Calculated properties

Zr₅Si₃/GaP(001) contact
functional: r²SCAN
interface energy: 0.117 J/m^2